Simulation summary

According to HSE06, the C-La pair (CAl–LaAl) in alpha-aluminium oxide in R-3c (charge -2, spin 1/2, about C1 symmetry, nucleus: O with 1 C at 1.41 Å, 2 Al at 1.87 to 1.91 Å and 1 La at 2.19 Å, 1.41 Å from the atom with the most spin) has an isotropic hyperfine interaction with the oxygen-17 nucleus of -10.5 MHz, an anisotropic ¹⁷O hyperfine coupling constant b (A∥ = a + 2b) of -9.82 MHz, an e²qQ/h for ¹⁷O of -7.31 MHz, a ηQ of 0.62, a site spin magnetisation (Voronoi-cell integration) of 0.057 electrons and a spin-up minus spin-down s occupation in the atom's PAW sphere of 0.001 electrons.

At the HSE06 level, a Fe atom occupying a La lattice site (FeLa) in hexagonal lanthanum(III) oxide (charge +2, spin 7/2, about Cs symmetry, nucleus: O with 1 Fe at 1.91 Å and 3 La at 2.48 to 2.62 Å, 1.91 Å from the atom with the most spin, mean of 2 alike) shows an isotropic hyperfine interaction with the oxygen-17 nucleus of -7.10 MHz, an anisotropic ¹⁷O hyperfine coupling constant b (A∥ = a + 2b) of -0.95 MHz, an e²qQ/h for ¹⁷O of -1.76 MHz, a ηQ of 0.46, a site spin magnetisation (Voronoi-cell integration) of 0.190 electrons and a spin-up minus spin-down s occupation in the atom's PAW sphere of 0.007 electrons.

At the PBEsol on HSE06 geometries level, Sc on Hf's site next to W on Hf's site in monoclinic HfO2 in P21/c (charge -1, spin 1, about C1 symmetry, nucleus: O with 1 W at 1.99 Å, 1 Hf at 2.03 Å and 1 Sc at 2.17 Å, 1.99 Å from the atom with the most spin) shows an isotropic hyperfine interaction with the oxygen-17 nucleus of 1.11 MHz, an anisotropic ¹⁷O hyperfine coupling constant b (A∥ = a + 2b) of -2.55 MHz, an e²qQ/h for ¹⁷O of -2.12 MHz and a site spin magnetisation (Voronoi-cell integration) of 0.068 electrons.

According to HSE06, Ru on Ti's site in tetragonal SrTiO3 in I4/mcm (charge +2, spin 1, about C1 symmetry, nucleus: O with 1 Ru at 1.88 Å, 1 Ti at 2.12 Å and 2 Sr at 2.70 to 2.73 Å, 1.88 Å from the atom with the most spin) (remark: some of the distortion may be the host's own) has an isotropic hyperfine interaction with the oxygen-17 nucleus of -3.54 MHz, an anisotropic ¹⁷O hyperfine coupling constant b (A∥ = a + 2b) of -9.29 MHz, an e²qQ/h for ¹⁷O of -3.21 MHz, a ηQ of 0.84, a site spin magnetisation (Voronoi-cell integration) of 0.090 electrons and a spin-up minus spin-down s occupation in the atom's PAW sphere of 0.001 electrons.

According to PBEsol on HSE06 geometries, a Pd atom occupying a Ga lattice site (PdGa) in monoclinic gallia (charge 0, spin 1/2, on the Ga site with 6 O at a mean 2.00 Å, about C1 symmetry, nucleus: O with 3 Ga at 1.88 to 2.10 Å and 1 Pd at 2.06 Å, 2.06 Å from the atom with the most spin) has an isotropic hyperfine interaction with the oxygen-17 nucleus of -19.6 MHz, an anisotropic ¹⁷O hyperfine coupling constant b (A∥ = a + 2b) of -5.03 MHz, an e²qQ/h for ¹⁷O of -2.88 MHz and a site spin magnetisation (Voronoi-cell integration) of 0.028 electrons.

At the PBEsol on HSE06 geometries level, the Al-Ga pair (AlSn–GaSn) in rutile stannic oxide (charge -1, spin 1/2, about Cs symmetry, nucleus: O with 1 Al at 2.09 Å, 1 Sn at 2.19 Å and 1 Ga at 2.23 Å, with the most spin) shows an isotropic hyperfine interaction with the oxygen-17 nucleus of -22.8 MHz, an anisotropic ¹⁷O hyperfine coupling constant b (A∥ = a + 2b) of -86.0 MHz, an e²qQ/h for ¹⁷O of -6.36 MHz and a site spin magnetisation (Voronoi-cell integration) of 0.601 electrons.

According to r²SCAN on HSE06 geometries, the B-B pair (BMg–BMg) in B1 magnesia (charge +1, spin 1/2, about C2 symmetry, nucleus: O with 1 B at 1.49 Å and 5 Mg at 2.10 to 2.41 Å, 1.49 Å from the atom with the most spin, mean of 2 alike) (remark: this charge is never the stable one; in a test radical the isotropic part was over 25% off the all-electron value) has an isotropic hyperfine interaction with the oxygen-17 nucleus of -29.0 MHz and an anisotropic ¹⁷O hyperfine coupling constant b (A∥ = a + 2b) of -10.8 MHz.

According to DD-PBE0 on HSE06 geometries, the Hf-P pair (HfGe–PGe) in alpha-quartz germanium oxide (charge 0, spin 1/2, about C1 symmetry, nucleus: O with 2 Ge at 1.73 to 1.79 Å, 1.79 Å from the atom with the most spin, the lower in isotropic coupling's size of 2 such) (remark: this charge is never the stable one) has an isotropic hyperfine interaction with the oxygen-17 nucleus of -49.9 MHz, an anisotropic ¹⁷O hyperfine coupling constant b (A∥ = a + 2b) of -20.3 MHz, an e²qQ/h for ¹⁷O of -6.70 MHz and a site spin magnetisation (Voronoi-cell integration) of 0.114 electrons.